When tetragonal SrPdCuGe₂ in I4̄m2, #119 is calculated with MACE-MPA-0 (machine-learned potential), the C44 is 33.40 GPa, the Poisson's ratio ν_H in the Hill approximation is 0.313, the polycrystalline longitudinal sound velocity is 3.974 km/s, the transverse wave speed c_T in a polycrystalline solid is 2.074 km/s and the Θ_D (elastic) is 255.3 K.